DFT results

Crystal & Symmetry & System & Method & Computed smallest direct gap [eV] \\
\hline
AgAuBr2Cl2 & P-1 & -1.5% biaxial strain in the (001) plane & HSE06+D3(BJ) & 1.404 \\